Computed values

* monoclinic ZrO2 (space group P21/c), Cr on Zr's site, charge 0, spin 1, about C1 symmetry, nucleus: Zr with 7 O at 2.06 to 2.28 Å, 3.27 Å from the atom with the most spin: DD-PBE0 on HSE06 geometries (remark: hardly checked against measurements for such a metal; the isotropic part is numerically unsure by about 3 MHz; the isotropic part lacks core polarization) isotropic hyperfine parameter a for zirconium-91 -5.22 MHz